## Ca₆Cd₂As₂S₅ (R-3m)
an optimally tuned hybrid (PBE-based) results
tuned fraction of short-range exact exchange: 24.4 %
spread of the Wannier function used for tuning: 4.00 Å²